DFT results

formula  space group  theory  Fermi velocity averaged over the Fermi surface [10⁵ m/s]
α′-Ag3In  Pm-3m  LDA  12.52